First-principles data

Formula & Case & Theory & Remark & Unit-cell dimension a [Å] & Lattice constant b [Å] & c lattice parameter [Å] & V per formula unit [Å^3] \\
\hline
anatase-type TiO$_{2}$–SiO$_{2}$ superlattice with (001) stacking & repeated bilayers of 5 and 1 cation planes, free of stress, I$\bar{4}$m2 symmetry, axes follow the ideal anatase cell, labeled so that a ≤ b & r2SCAN+rVV10 & not checked against measurements; functionals give different space groups & 3.708 & 3.708 & 9.533 & 32.77 \\